Computed values

When brannerite-type MnV₂O₆ is calculated with r2SCAN+rVV10, the enthalpy of formation is -2.50 eV/atom. Experiment gives it a formation enthalpy of -477.9 kcal/mol (298 K, calorimetry).
We ran r2SCAN on intermetallic Sc₃PtAu₂In₃ (P6̄2m, #189) (no spin) and found that its modulus of rigidity is 49 GPa and its elastic modulus is 129 GPa.
We ran PBE on spinel FeCr₂S₄ and found that its theoretical electronic band gap is 0.00 eV.
When ErPt2B (P6222) is calculated with r2SCAN, the enthalpy of formation is -1.12 eV/atom.
When trirutile CoSb₂O₆ is calculated with r2SCAN, the density ρ is 6.53 g/cm3, the decomposition energy (negative if stable) is -67 meV/atom and the cohesive energy (E_coh) is 4.50 eV/atom.
When intermetallic LuHfFe₃Co (R3m, #160) is calculated with r2SCAN, the density ρ is 10.79 g/cm3, the decomposition energy (negative if stable) is 25 meV/atom, the cohesive energy (E_coh) is 5.10 eV/atom and the DOS at the Fermi level is 0.56 per eV per atom.
When intermetallic LaNiPt₄ (P6/mmm, #191) is calculated with r2SCAN (remark: the magnetic order is undecided), the net magnetic moment μ is 0.08 μ_B/atom.
When the lanthanum aluminum chromium oxide La₂AlCrO₆ (R3̄, #148) (double counting: following, kelvin: 600) is calculated with PBEsol+DMFT at 600 K, paramagnetic, the paramagnetic bandgap Eg calculated with DMFT is 3.1 eV, the largest PM-state long-lived site magnetic moment along one axis calculated with DMFT is 2.9 Bohr magnetons and the largest unscreened (instantaneous) local moment along one axis within DMFT is 3.03 Bohr magnetons.
We ran PBEsol, harmonic on the lanthanum yttrium silver telluride LaYAg₂Te₄ (P3̄m1, #164) (element: Ag) and found that its lowest Γ-point optical phonon frequency (PBEsol, negative if imaginary) is 33 cm⁻¹, its highest zone-centre vibrational frequency in PBEsol neglecting LO–TO splitting is 185 cm⁻¹, its PBEsol-calculated frequency of the lowest-lying cell-doubling phonon (negative for an unstable mode) is 19 cm⁻¹, its PBEsol minimum phonon frequency ω_min (negative if imaginary, otherwise set to 0) is 0 cm⁻¹, its maximum phonon frequency (PBEsol) is 189 cm⁻¹ and its average phonon frequency (PBEsol) is 92 cm⁻¹.
When the magnesium vanadium oxide MgV₃O₆ (P1̄, #2) is calculated with r2SCAN+D3 (remark: the magnetic order is undecided), the net magnetic moment μ is 0.00 μ_B/atom.
When the titanium chloride TiCl₃ (C2/m, #12) (double counting: following, kelvin: 600) is calculated with PBEsol+DMFT at 600 K, the relative DMFT spectral weight of the magnetic ions at the poorer gap edge (taken as 0 for no gap or a gap set by a wide band) is 87 %.
When the cesium thallium fluoride CsTl₃F₄ (Pm, #6) is calculated with G0W0 with spin-orbit coupling, the theoretical electronic band gap is 5.08 eV.